At the PBEsol on HSE06 geometries level, Ga-site Mo (MoGa) in wurtzite gallium nitride (#186) (charge +2, spin 1/2, about Cs symmetry, nucleus: Ga with 4 N at 1.92 to 2.01 Å, 3.26 Å from the atom with the most spin, mean of 2 alike) (remark: the isotropic part lacks core polarization) shows an isotropic ⁶⁹Ga hyperfine coupling a of 89.8 MHz and an axial ⁶⁹Ga hyperfine coupling b (A∥ = a + 2b) of 5.60 MHz.